Calculated properties

1. K2CoBr5 (I4mm, no. 107): r²SCAN+U+rVV10 electron effective mass mn* (density of states) 2.1 m_0, conduction-band effective DOS at 300 K 7.7e+19 cm⁻³, splitting between the lowest CB and the next like-spin CB 3.79 eV, energy distance to the bottom of the conduction band of opposite spin 2.02 eV, mh* 0.51 m_0, m*_DOS,h 1.7 m_0
2. TiVMoGa (F-43m, no. 216): r²SCAN N(EF) 0.42 per eV per atom
3. HfZr2Pt (P4/mmm, no. 123): r²SCAN unscreened free-carrier plasma energy ħω_p 4.31 eV, smallest principal Drude plasma energy ħω_p 3.50 eV, lowest-energy plasmon 16.09 eV, localized surface plasmon resonance quality factor −ε1/ε2 at 633 nm 0.35, solar absorptance αs (opaque) 37 %, visible transmittance T_vis at a film thickness of 10 nm 21 %
4. Zr8Bi (I4/mmm): r²SCAN Zr 4d PDOS per atom integrated over occupied states 3.1, EF-referenced center of mass of the occupied Zr 4d partial DOS -1.36 eV, Bi 6s PDOS per atom integrated over occupied states 1.6, EF-referenced center of mass of the occupied Bi 6s partial DOS -11.81 eV, Bi 6p PDOS per atom integrated over occupied states 3.6, EF-referenced center of mass of the occupied Bi 6p partial DOS -3.67 eV
5. LaNi2In (Pmma, no. 51): r²SCAN La 5d PDOS per atom integrated over occupied states 2.4, EF-referenced center of mass of the occupied La 5d partial DOS -2.51 eV, La 4f PDOS per atom integrated over occupied states 0.2, EF-referenced center of mass of the occupied La 4f partial DOS -1.68 eV, Ni 3d PDOS per atom integrated over occupied states 8.9, EF-referenced center of mass of the occupied Ni 3d partial DOS -1.81 eV
6. Ca2TeO5 (C2/c, no. 15): r²SCAN elastic stiffness constant C46 1.8 GPa
7. NiRhF6 (R-3): r²SCAN+U zz component of the F electric-field-gradient tensor in its principal axis system 18.0 ×10²¹ V/m², EFG asymmetry parameter η at the F site 0.11
8. Zn2GaCr3Te8 (R-3m, no. 166): r²SCAN+rVV10 shear modulus 28.0 GPa, Young's modulus 72.6 GPa, Poisson ratio (ν) 0.29, density 6.18 g/cm³, bulk modulus (K) 58.8 GPa, universal anisotropy index A^U 0.29
9. V3Mn4Ge (Pmmm, no. 47): r²SCAN (remark: metallic, and in good metals electrons carry most of the heat) K/μ 1.36, longitudinal sound velocity vL 5.52 km s⁻¹, vt 3.37 km s⁻¹, average elastic wave velocity vm 3.72 km s⁻¹, θ_Debye 462 K, theoretical minimum κL 1.2 W m⁻¹ K⁻¹
10. GaSe2 (P-1): r²SCAN+rVV10 average volume per atom 25.6 Å³/atom
11. Ti2VRh (P4/mmm, no. 123): r²SCAN abs. cross section per particle volume (small sphere in water, 400–700 nm) 12 μm²/μm³, abs. cross section per particle volume (small sphere in water, 700–1350 nm) 4.0 μm²/μm³
12. TlNi2Se2 (I4/mmm, no. 139): r²SCAN reflectance (λ = 450 nm) 35 %, reflectance (λ = 550 nm) 37 %, reflectance (λ = 633 nm) 31 %, reflectance (λ = 650 nm) 32 %
13. Cu8Ag (I4/mmm, no. 139): r²SCAN Cu 3d PDOS per atom integrated over occupied states 9.8, EF-referenced center of mass of the occupied Cu 3d partial DOS -2.95 eV, Ag 4d PDOS per atom integrated over occupied states 9.8, EF-referenced center of mass of the occupied Ag 4d partial DOS -5.25 eV
14. MnIr6Ga5 (Immm, no. 71): r²SCAN 3d-projected local density of states at the Fermi level per eV per manganese atom 0.15, 5d-projected local density of states at the Fermi level per eV per iridium atom 0.22, 4s-projected local density of states at the Fermi level per eV per gallium atom 0.009, 4p-projected local density of states at the Fermi level per eV per gallium atom 0.052
15. PbUTaS6 (P-31c): r²SCAN+rVV10 E_above_hull 51 meV atom⁻¹, cohesive energy per atom 5.12 eV per atom, density 6.00 g/cm³, ΔEf with SOC -1.113 eV per atom
16. Rb3Cu2HgF9 (P-3m1, no. 164): HSE06 calculated bandgap 2.98 eV